Q: What does optB88-vdW//r²SCAN+rVV10 give for bis(N,N'-diisopropylacetamidinato)manganese adsorbed on amorphous SiO2 with 4.1 OH per nm² (1.45 nm² cell) (remark: not checked against measurements; one patch of a glass that a learned potential made; the slab has a lower form)?
A: The non-dissociative adsorption energy (negative if bound) is -2.07 eV.

Task: estimate the rev-vdW-DF2//r²SCAN+rVV10 result for the reaction ZrCp(NMe2)3 → Zr(NMe2)3* + C5H5* (ZrCp(NMe2)3 = (cyclopentadienyl)tris(dimethylamido)zirconium) on TiN (100), bare (1.16 nm² surface unit cell) (remark: not checked against measurements).
Answer: adsorbed-product state energy with respect to the isolated reactants -1.77 eV

Task: estimate the transition-state theory on ωB97M-V//r²SCAN+rVV10 result for the reaction F* + Hf(MeCp)2Me(OMe) → OMe* + Hf(MeCp)2MeF (Hf(MeCp)2Me(OMe) = methoxo(methyl)bis(methylcyclopentadienyl)hafnium) on F-terminated amorphous HfO₂ (6.7 F nm⁻²) (1.19 nm² slab cell, gas phase at 10 Pa) (remark: r2SCAN+rVV10 missed its lab check on sticking probabilities; one patch of a glass that a learned potential made; the saddle may be that of another motion; the slab has a lower form).
Answer: log10 of the net rate per site in s⁻¹ at 150 °C, ignoring competing reactions -1.5, log10 of the net rate per site in s⁻¹ at 250 °C, ignoring competing reactions 2.5, log10 of the net rate per site in s⁻¹ at 350 °C, ignoring competing reactions 3.8 and log10 of the net rate per site in s⁻¹ at 450 °C, ignoring competing reactions 3.3

Q: What does transition-state theory on optB88-vdW//r²SCAN+rVV10 give for the reaction Ru(tmm)(CO)3 → C7H5O3Ru* + H* (by C-H scission; Ru(tmm)(CO)3 = tricarbonyl(trimethylenemethane)ruthenium) at a full inhibitor layer of butanoic acid (bound by nPrCOOH → C4H7O2* + ½ H2; 6.3 per nm²), less one molecule per cell, on clean Ru(0001) (1.57 nm² slab cell, gas phase at 10 Pa) (remark: not checked against measurements; from a constrained structure, not a true saddle; the inhibitors move aside, over an unknown barrier; the top may be a constrained point on the way into the layer; with estimated vibrations)?
A: The Arrhenius activation energy E_a with the adsorbed state as initial state, T = 250 °C is 2.01 eV, the log10 of the rate constant from the adsorbed state in s⁻¹ at 250 °C is -7.3, the log10 of the rate constant of the reverse reaction in s⁻¹ at 250 °C is 5.9 and the log10 of the reaction probability per surface collision at 250 °C is -21.4.

Q: What does r²SCAN+rVV10 give for the reaction Si(OH)(OtBu)3 → Si(OH)(OtBu)2* + OtBu* (Si(OH)(OtBu)3 = tris(tert-butoxy)(hydroxy)silane) at a full inhibitor layer of aniline (bound by aniline → C6H6N* + ½ H2; 2.7 per nm²), less one molecule per cell, on clean W(110) (1.48 nm² surface unit cell)?
A: The net Bader charge of the reacting W atom at the TS is 0.52 e, the net Bader charge of the reacting Si atom at the TS is 2.13 e and the net Bader charge of the reacting O atom at the TS is -1.18 e.

Q: What does r²SCAN+rVV10 give for bis(acetylacetonato)dicarbonylruthenium adsorbed on a full inhibitor layer of butanethiol (bound by BuSH → C4H9S* + ½ H2; 6.1 per nm²) on clean Cu(111) (1.48 nm² surface unit cell) (remark: not checked against measurements)?
A: The non-dissociative adsorption energy (negative if bound) is -0.40 eV.